Calculated properties

The band of the symmetric C-H stretch of CH3 bonded to Si (3 modes per cell) at the reacting site before the step O-SiMe3* + BCl3 → O-BCl2* + SiMe3Cl (earlier: SiMe3(NMe2) binds at O-H and loses NMe2 as HNMe2) on α-cristobalite SiO2(101) with 4.9 single silanols per nm² (1.6 nm² cell) was studied in rev-vdW-DF2 (remark: not checked against measurements), where its I_IR per cell (E ⊥ surface) equals 2.5 km/mol.